| compound | system | theory | remark | 2D density of Al_film–Al_electrode contact pairs [per nm²] | d_min(film Al–electrode Al) [angstrom] | Al–Al distance averaged over contacts spanning the film–electrode interface [angstrom] | density of atomic contacts across the interface between film-side Sc and electrode-side Al [per nm²] | shortest distance from a film scandium atom to an electrode aluminum atom [angstrom] | average length of interfacial contacts between Sc atoms of the film and Al atoms of the electrode [angstrom] |
|---|---|---|---|---|---|---|---|---|---|
| (0001)-oriented wurtzite Al₀.₆₇Sc₀.₃₃N between shorted (111)-oriented aluminum electrodes | 8 cation planes thick, ordered alloy with zigzag chains of the rarer cation, fcc Al strained to fit the film, abrupt single-domain model, with 1/3 H added for each outermost cation at its top interface, polarized away from the top interface, at the interface that the polarization points toward | r²SCAN+rVV10 | not checked against measurements; an electrode reconstructed | 3.6 | 2.74 | 2.74 | 10.9 | 3.06 | 3.12 |